1. NbRu2Al (space group Fm-3m, No. 225), (110) surface plane, 8.7 Å film: r²SCAN+rVV10 density of states within about 0.2 eV of the Fermi level 0.519 states/eV per atom
2. In (space group Im-3m), (111) surface, 5.5 Å film: DFT (PBEsol) (remark: doubtful) density of states within about 0.2 eV of the Fermi level 0.553 states/eV per atom